DFT results

surface reaction N2O* → NO* + N* over Rh(111) in the presence of 1.9 adsorbed acac groups per nm², 1.57 nm² cell, acac: acetylacetonate / optB88-vdW//rev-vdW-DF2 (remark: the same calculation in rev-vdW-DF2 missed its lab check on clean surfaces' barriers) / energy barrier for the surface reaction from the adsorbed initial state 0.34 eV / transition-state energy relative to the separately adsorbed products 2.17 eV / apparent activation energy relative to the gas-phase reactant -0.39 eV
reaction Ir(EtCp)(cod)* → Ir(EtCp)* + cod* on Ir(211) precovered with 7.7 CO per nm², 1.82 nm² cell, cod: 1,5-cyclooctadiene / optB88-vdW//rev-vdW-DF2 (remark: the same calculation in rev-vdW-DF2 missed its lab check on clean surfaces' barriers; the path may rise further; only an estimate, as no saddle converged) / energy barrier for the surface reaction from the adsorbed initial state 3.41 eV / apparent activation energy relative to the gas-phase reactant 1.34 eV
HCHO* → HCO* + H* step on Mo(110) with a PhCH3 precoverage of 1.1 nm⁻², 1.75 nm² cell / optB88-vdW//rev-vdW-DF2 (remark: the same calculation in rev-vdW-DF2 missed its lab check on clean surfaces' barriers) / energy barrier for the surface reaction from the adsorbed initial state 0.42 eV / transition-state energy relative to the separately adsorbed products 0.87 eV
reaction Ru(cymene)(chd)* → Ru(cymene)* + chd* on Ru(10-15), chd: 1,3-cyclohexadiene, cymene: p-cymene / optB88-vdW//rev-vdW-DF2 (remark: the same calculation in rev-vdW-DF2 missed its lab check; an adsorbate's ring lies on the surface, and has nearly left its metal) / energy barrier for the surface reaction from the adsorbed initial state 0.39 eV